Calculated properties

When PtSb2 (Pnnm) is calculated with PET-OMAD-S (machine-learned potential), the lowest optical phonon at the zone centre (negative if imaginary) is 65.81 cm⁻¹.
When ZnCd5S4Te2 (P1) is calculated with HSE06, the lowest optical phonon at the zone centre (negative if imaginary) is 39.54 cm⁻¹.